Computed values

We ran DFT (PBEsol) on SrCaTi2O6 [P4mm] (remark: doubtful) and found that its minimum first-shell distance around Sr is 2.630 Å and its longest Sr–X distance (X = first-shell neighbor) is 2.929 Å.
When Sr$_{3}$BaSi$_{4}$N$_{8}$ [No. 8] is calculated with DFT (PBEsol), the minimum first-shell distance around Sr is 2.589 Å and the longest Sr–X distance (X = first-shell neighbor) is 2.871 Å.